Computed values

| Formula | Case | Theory | Remark | Minimum E_seg with respect to an equivalent bulk NiSi site (negative if bound) [eV] |
|---|---|---|---|---|
| NiSi (MnP-type) (101) twin GB with N interstitials | 0.99 solutes per nm² of boundary | r²SCAN | not checked against measurements; a lower structure may exist | -1.63 |